Simulation summary

1. Cl5Hg2U (No. 139): r²SCAN+rVV10 Drude plasma energy ħΩ_p 2.83 eV, RMS Fermi velocity 7.57 ×10⁵ m/s, product of electrical resistivity ρ and carrier mean free path λ 58.6 ×10⁻¹⁶ Ω m², minimum plasma energy ħω_p 0.17 eV, Drude plasma energy (maximum over directions) 4.90 eV, ρλ product along the best axis 19.7 ×10⁻¹⁶ Ω m²
2. ordered BaPd3In0.5Al0.5 (No. 12): r²SCAN Drude plasma energy ħΩ_p 3.23 eV, RMS Fermi velocity 5.61 ×10⁵ m/s, product of electrical resistivity ρ and carrier mean free path λ 27.6 ×10⁻¹⁶ Ω m², minimum plasma energy ħω_p 2.95 eV, Drude plasma energy (maximum over directions) 3.42 eV, ρλ product along the best axis 24.4 ×10⁻¹⁶ Ω m²
3. SrCaGa2Si2 (P63/mmc): r²SCAN Drude plasma energy ħΩ_p 3.13 eV, RMS Fermi velocity 4.48 ×10⁵ m/s, product of electrical resistivity ρ and carrier mean free path λ 23.3 ×10⁻¹⁶ Ω m², minimum plasma energy ħω_p 3.12 eV, Drude plasma energy (maximum over directions) 3.13 eV, ρλ product along the best axis 22.7 ×10⁻¹⁶ Ω m²
4. NiScSi2Zr (No. 12): r²SCAN Drude plasma energy ħΩ_p 2.94 eV, RMS Fermi velocity 3.48 ×10⁵ m/s, product of electrical resistivity ρ and carrier mean free path λ 21.4 ×10⁻¹⁶ Ω m², minimum plasma energy ħω_p 2.69 eV, Drude plasma energy (maximum over directions) 3.27 eV, ρλ product along the best axis 17.4 ×10⁻¹⁶ Ω m²
5. NiPt2Ru (No. 47): r²SCAN Drude plasma energy ħΩ_p 3.53 eV, RMS Fermi velocity 2.47 ×10⁵ m/s, product of electrical resistivity ρ and carrier mean free path λ 11.3 ×10⁻¹⁶ Ω m², minimum plasma energy ħω_p 2.82 eV, Drude plasma energy (maximum over directions) 4.11 eV, ρλ product along the best axis 9.41 ×10⁻¹⁶ Ω m²
6. AuSr2 (No. 58): r²SCAN Drude plasma energy ħΩ_p 3.22 eV, RMS Fermi velocity 5.44 ×10⁵ m/s, product of electrical resistivity ρ and carrier mean free path λ 26.5 ×10⁻¹⁶ Ω m², minimum plasma energy ħω_p 2.73 eV, Drude plasma energy (maximum over directions) 3.48 eV, ρλ product along the best axis 23.3 ×10⁻¹⁶ Ω m²
7. CaMg11Pd (C2/m): r²SCAN Drude plasma energy ħΩ_p 5.07 eV, RMS Fermi velocity 6.45 ×10⁵ m/s, product of electrical resistivity ρ and carrier mean free path λ 13.5 ×10⁻¹⁶ Ω m², minimum plasma energy ħω_p 4.94 eV, Drude plasma energy (maximum over directions) 5.22 eV, ρλ product along the best axis 12.8 ×10⁻¹⁶ Ω m²
8. Ge2NbNi (No. 129): r²SCAN Drude plasma energy ħΩ_p 2.65 eV, RMS Fermi velocity 3.25 ×10⁵ m/s, product of electrical resistivity ρ and carrier mean free path λ 24.8 ×10⁻¹⁶ Ω m², minimum plasma energy ħω_p 1.74 eV, Drude plasma energy (maximum over directions) 3.00 eV, ρλ product along the best axis 20.3 ×10⁻¹⁶ Ω m²
9. C2GeNiV4 (No. 187): r²SCAN Drude plasma energy ħΩ_p 3.27 eV, RMS Fermi velocity 3.10 ×10⁵ m/s, product of electrical resistivity ρ and carrier mean free path λ 14.9 ×10⁻¹⁶ Ω m², minimum plasma energy ħω_p 1.87 eV, Drude plasma energy (maximum over directions) 3.79 eV, ρλ product along the best axis 11.3 ×10⁻¹⁶ Ω m²
10. TiV2W2 (No. 11): r²SCAN Drude plasma energy ħΩ_p 3.46 eV, RMS Fermi velocity 2.55 ×10⁵ m/s, product of electrical resistivity ρ and carrier mean free path λ 11.9 ×10⁻¹⁶ Ω m², minimum plasma energy ħω_p 3.30 eV, Drude plasma energy (maximum over directions) 3.68 eV, ρλ product along the best axis 10.5 ×10⁻¹⁶ Ω m²
11. Ga2MnZn6 (No. 12): r²SCAN Drude plasma energy ħΩ_p 4.93 eV, RMS Fermi velocity 7.19 ×10⁵ m/s, product of electrical resistivity ρ and carrier mean free path λ 15.7 ×10⁻¹⁶ Ω m², minimum plasma energy ħω_p 4.50 eV, Drude plasma energy (maximum over directions) 5.28 eV, ρλ product along the best axis 13.8 ×10⁻¹⁶ Ω m²
12. As2Ba2Ni (No. 12): r²SCAN+rVV10 Drude plasma energy ħΩ_p 1.99 eV, RMS Fermi velocity 2.47 ×10⁵ m/s, product of electrical resistivity ρ and carrier mean free path λ 35.5 ×10⁻¹⁶ Ω m², minimum plasma energy ħω_p 0.83 eV, Drude plasma energy (maximum over directions) 3.08 eV, ρλ product along the best axis 17.4 ×10⁻¹⁶ Ω m²
13. Ba2RhIr (Amm2): r²SCAN Drude plasma energy ħΩ_p 2.86 eV, RMS Fermi velocity 4.41 ×10⁵ m/s, product of electrical resistivity ρ and carrier mean free path λ 28.8 ×10⁻¹⁶ Ω m², minimum plasma energy ħω_p 2.06 eV, Drude plasma energy (maximum over directions) 3.88 eV, ρλ product along the best axis 17.9 ×10⁻¹⁶ Ω m²
14. CaLaPdPt (No. 38): r²SCAN Drude plasma energy ħΩ_p 4.01 eV, RMS Fermi velocity 5.27 ×10⁵ m/s, product of electrical resistivity ρ and carrier mean free path λ 16.8 ×10⁻¹⁶ Ω m², minimum plasma energy ħω_p 3.56 eV, Drude plasma energy (maximum over directions) 4.23 eV, ρλ product along the best axis 14.7 ×10⁻¹⁶ Ω m²
15. As3BiPd4 (No. 44): r²SCAN Drude plasma energy ħΩ_p 3.87 eV, RMS Fermi velocity 5.02 ×10⁵ m/s, product of electrical resistivity ρ and carrier mean free path λ 18.2 ×10⁻¹⁶ Ω m², minimum plasma energy ħω_p 3.12 eV, Drude plasma energy (maximum over directions) 4.92 eV, ρλ product along the best axis 12.4 ×10⁻¹⁶ Ω m²
16. MnRuSi2 (No. 123): r²SCAN Drude plasma energy ħΩ_p 6.00 eV, RMS Fermi velocity 6.19 ×10⁵ m/s, product of electrical resistivity ρ and carrier mean free path λ 9.46 ×10⁻¹⁶ Ω m², minimum plasma energy ħω_p 5.43 eV, Drude plasma energy (maximum over directions) 6.26 eV, ρλ product along the best axis 9.13 ×10⁻¹⁶ Ω m²
17. MoNbW14 (No. 65): r²SCAN Drude plasma energy ħΩ_p 6.89 eV, RMS Fermi velocity 9.07 ×10⁵ m/s, product of electrical resistivity ρ and carrier mean free path λ 10.0 ×10⁻¹⁶ Ω m², minimum plasma energy ħω_p 6.83 eV, Drude plasma energy (maximum over directions) 6.97 eV, ρλ product along the best axis 9.77 ×10⁻¹⁶ Ω m²
18. Ge4La3Ni4 (No. 71): r²SCAN Drude plasma energy ħΩ_p 3.17 eV, RMS Fermi velocity 3.18 ×10⁵ m/s, product of electrical resistivity ρ and carrier mean free path λ 16.8 ×10⁻¹⁶ Ω m², minimum plasma energy ħω_p 2.65 eV, Drude plasma energy (maximum over directions) 3.40 eV, ρλ product along the best axis 13.9 ×10⁻¹⁶ Ω m²
19. As4CoMn3 (No. 10): r²SCAN Drude plasma energy ħΩ_p 4.51 eV, RMS Fermi velocity 6.19 ×10⁵ m/s, product of electrical resistivity ρ and carrier mean free path λ 17.3 ×10⁻¹⁶ Ω m², minimum plasma energy ħω_p 4.26 eV, Drude plasma energy (maximum over directions) 4.66 eV, ρλ product along the best axis 16.3 ×10⁻¹⁶ Ω m²
20. Ir3Mn (No. 12): r²SCAN Drude plasma energy ħΩ_p 3.71 eV, RMS Fermi velocity 3.26 ×10⁵ m/s, product of electrical resistivity ρ and carrier mean free path λ 13.3 ×10⁻¹⁶ Ω m², minimum plasma energy ħω_p 2.91 eV, Drude plasma energy (maximum over directions) 4.23 eV, ρλ product along the best axis 11.0 ×10⁻¹⁶ Ω m²
21. AuIn2Mg4 (No. 139): r²SCAN Drude plasma energy ħΩ_p 6.76 eV, RMS Fermi velocity 11.4 ×10⁵ m/s, product of electrical resistivity ρ and carrier mean free path λ 13.0 ×10⁻¹⁶ Ω m², minimum plasma energy ħω_p 5.36 eV, Drude plasma energy (maximum over directions) 7.35 eV, ρλ product along the best axis 11.1 ×10⁻¹⁶ Ω m²
22. AlGa2Mg5 (No. 194): r²SCAN Drude plasma energy ħΩ_p 4.77 eV, RMS Fermi velocity 8.21 ×10⁵ m/s, product of electrical resistivity ρ and carrier mean free path λ 18.4 ×10⁻¹⁶ Ω m², minimum plasma energy ħω_p 3.73 eV, Drude plasma energy (maximum over directions) 5.21 eV, ρλ product along the best axis 15.7 ×10⁻¹⁶ Ω m²
23. Mo9Ni7P6 (P-1): r²SCAN Drude plasma energy ħΩ_p 1.87 eV, RMS Fermi velocity 1.61 ×10⁵ m/s, product of electrical resistivity ρ and carrier mean free path λ 24.6 ×10⁻¹⁶ Ω m², minimum plasma energy ħω_p 1.70 eV, Drude plasma energy (maximum over directions) 2.10 eV, ρλ product along the best axis 20.4 ×10⁻¹⁶ Ω m²
24. Al3Cu2NiSc3 (No. 189): r²SCAN Drude plasma energy ħΩ_p 3.93 eV, RMS Fermi velocity 4.30 ×10⁵ m/s, product of electrical resistivity ρ and carrier mean free path λ 14.5 ×10⁻¹⁶ Ω m², minimum plasma energy ħω_p 2.98 eV, Drude plasma energy (maximum over directions) 5.34 eV, ρλ product along the best axis 7.72 ×10⁻¹⁶ Ω m²